First-principles data

Formula	Space group	Case	Functional	Remark	Hf-177 isotropic HFCC [MHz]	¹⁷⁷Hf anisotropic hyperfine parameter b (A∥ = a + 2b) [MHz]
monoclinic HfO2	P21/c	S(O)–Va(O) pair, charge +1, spin 1/2, on the O site with 3 Hf at a mean 2.08 Å and the O site with 3 Hf at a mean 2.08 Å, about C1 symmetry, nucleus: Hf with 6 O at 2.03 to 2.24 Å and 1 S at 3.24 Å, 3.43 Å from the atom with the most spin	r2SCAN on HSE06 geometries	hardly checked against measurements for such a metal; the orbital term is left out, and may be large; the isotropic part lacks core polarization	127	8.90